Computed values

In experiments on LaTe (Fm-3m), the formation enthalpy is -279.2 kJ/mol (298 K, Knudsen effusion mass spectrometry). NaCl-type lanthanum monotelluride was studied in PBEsol, where its ΔH_f equals -1.6 eV atom⁻¹.
vacancy-ordered double perovskite Cs2PbCl6 (space group Fm-3m) was studied in PET-OMAD-S+D3(BJ) (machine-learned potential), where its ΔH_f equals -1.5 eV atom⁻¹.
Within SevenNet-0 (machine-learned potential), Mo4Cr4CN7 (space group P3m1, no. 156) is found to have a ΔH_f of -0.4 eV atom⁻¹.
VMoCo3Ni (space group C2, no. 5) was studied in revPBE (remark: doubtful), where its ΔH_f equals 0.0 eV atom⁻¹.
Within PBE, Ta2PdS6 (space group C2/m, no. 12) (remark: doubtful: it includes the strain energy of another functional's geometry) is found to have a ΔH_f of -0.9 eV atom⁻¹.
Within MACE-MPA-0 (machine-learned potential), Sn2Si3Ge5C10 (space group C2, no. 5) is found to have a ΔH_f of 0.3 eV atom⁻¹.
Ni6In2BiSb (space group Pmm2, no. 25) was studied in PBEsol, where its ΔH_f equals -0.1 eV atom⁻¹.
WMoN (space group R3m, no. 160) was studied in MACE-MPA-0 (machine-learned potential), where its ΔH_f equals -0.2 eV atom⁻¹.
Within MS2, WMoIrCoCu4 (space group Amm2) (remark: doubtful: it includes the strain energy of another functional's geometry) is found to have a ΔH_f of 0.2 eV atom⁻¹.
Within MACE-MPA-0 (machine-learned potential), La5Sn3I (space group P63/mcm, no. 193) is found to have a ΔH_f of -0.9 eV atom⁻¹.
Sn3Ag4In5 (space group Cm) was studied in SCAN (remark: doubtful: it includes the strain energy of another functional's geometry), where its ΔH_f equals 0.0 eV atom⁻¹.
VMnB2 (space group Amm2, no. 38) was studied in PBEsol, where its ΔH_f equals -0.7 eV atom⁻¹.
W2Re2S7Se (space group Pm, no. 6) was studied in MACE-MPA-0 (machine-learned potential) (remark: doubtful: it includes the strain energy of another functional's geometry), where its ΔH_f equals -0.6 eV atom⁻¹.
NaLiH4N2 (space group Fdd2) was studied in PBE (remark: doubtful: it includes the strain energy of another functional's geometry), where its ΔH_f equals -0.4 eV atom⁻¹.
AgCuS (space group Cmcm) was studied in PBEsol, where its ΔH_f equals -0.1 eV atom⁻¹.
Within PET-OMat-S (machine-learned potential), Co4HfZrSi4 (space group C2/m, no. 12) is found to have a ΔH_f of -0.8 eV atom⁻¹.
Within MACE-MPA-0 (machine-learned potential), IrIn2 (space group Fddd, no. 70) is found to have a ΔH_f of -0.2 eV atom⁻¹.
B20 AuBe was studied in LDA (remark: doubtful: it includes the strain energy of another functional's geometry), where its ΔH_f equals -0.2 eV atom⁻¹.
A sheet of BiSbGa2Te6 (space group Pm, no. 6) (1-layer-thick film) was studied in SevenNet-0+D3(BJ) (machine-learned potential), where its ΔH_f equals -0.2 eV atom⁻¹.
In experiments on WN (phase not stated), the formation enthalpy is -24 kJ/mol. tungsten mononitride (space group P63mc, no. 186) was studied in PW91 (remark: doubtful: it includes the strain energy of another functional's geometry), where its ΔH_f equals -0.1 eV atom⁻¹.
HfWN2 (space group P-3m1, no. 164) was studied in PBEsol, where its ΔH_f equals -1.0 eV atom⁻¹.
Within PBEsol, Si4Sn3Ge (space group Pm, no. 6) is found to have a ΔH_f of 0.1 eV atom⁻¹.
Bi3SbSe2Te4 (space group Cm, no. 8) was studied in PET-OMAD-S+D3(BJ) (machine-learned potential), where its ΔH_f equals -0.2 eV atom⁻¹.
Ba2SrHf3O9 (space group Cmmm, no. 65) was studied in r2SCAN, where its ΔH_f equals -3.7 eV atom⁻¹.
Within r2SCAN, PdSe (space group P42/m) (remark: doubtful: it includes the strain energy of another functional's geometry) is found to have a ΔH_f of -0.4 eV atom⁻¹.
Within PBEsol, Sr2Ca2AsPBr2 (space group I4/mmm, no. 139) is found to have a ΔH_f of -1.5 eV atom⁻¹.
Within vdW-DF2, CdCoO2 (space group R-3m, no. 166) (remark: doubtful: it includes the strain energy of another functional's geometry) is found to have a ΔH_f of -1.1 eV atom⁻¹.
Within PW91, Tl2ZnI4 (space group P21, no. 4) (remark: doubtful: it includes the strain energy of another functional's geometry) is found to have a ΔH_f of -0.8 eV atom⁻¹.
Within WC, TiTaSi4 (space group F222, no. 22) (remark: doubtful: it includes the strain energy of another functional's geometry) is found to have a ΔH_f of -0.6 eV atom⁻¹.
Within PBE, Au3AgCu2Sn2 (space group Pm, no. 6) is found to have a ΔH_f of 0.0 eV atom⁻¹.
Y2TaNbO8 (space group C2, no. 5) was studied in r2SCAN+D3(BJ)-ATM, where its ΔH_f equals -3.5 eV atom⁻¹.
Within PBEsol, CsRbSnF6 (space group P3m1, no. 156) is found to have a ΔH_f of -2.8 eV atom⁻¹.